Simulation summary

intermetallic ThIrSn (P-62m, No. 189), element: Ir / r²SCAN, initial state alone / site-averaged Ir 4f7/2 BE (initial-state approximation): 59.92 eV / site-to-site spread (max − min) of Ir 4f7/2 binding energies in the initial-state approximation: 0.38 eV